First-principles data

Cu5Ca4O10 (Cmme) was studied in r2SCAN+U, where its density equals 4.57 g/cm³ and its energy above competing phases equals -6 meV/atom.
LiBTe2 (I-42d) was studied in HSE06 hybrid DFT, where its theoretical band gap equals 1.88 eV.
Within r2SCAN+rVV10, RuZrSe (F-43m) is found to have a formation energy of -0.77 eV/atom.
Within r2SCAN, from the optical spectrum, Al3Pt2Ge (Pnma) is found to have a plasma energy of the free electrons of 6.04 eV.
β-HgS was studied in Boltzmann transport with scattering in proportion to the density of states (r2SCAN's bands fitted to HSE06's, with spin-orbit coupling), where its Seebeck coefficient with 10²⁰ holes per cm³ at 300 K, with scattering in proportion to the density of states equals 131 μV/K.
VMgO3 (R3c) was studied in r2SCAN meta-GGA, where its density equals 4.16 g/cm³, its energy above competing phases equals 52 meV/atom and its cohesive energy equals 5.74 eV/atom.
V2CO (R-3m) was studied in r2SCAN meta-GGA, where its volume equals 9.3 Å³/atom.
ScGa3N4 (P63mc) was studied in HSE06 hybrid DFT, where its volume equals 12.1 Å³/atom.
The (011) surface of Sc2O3 (Pna21) was studied in r2SCAN meta-GGA, where its surface energy equals 1.45 J/m2.
ilmenite NaSbO3 (R-3) was studied in r2SCAN meta-GGA, where its formation energy equals -1.79 eV/atom.
Within r2SCAN meta-GGA, Re2Nb3N4 (P6_3/mmc) is found to have a formation energy of -0.90 eV/atom.
Sb2O2ClF (Pc) was studied in r2SCAN+rVV10, where its density equals 4.93 g/cm³ and its cohesive energy equals 3.87 eV/atom.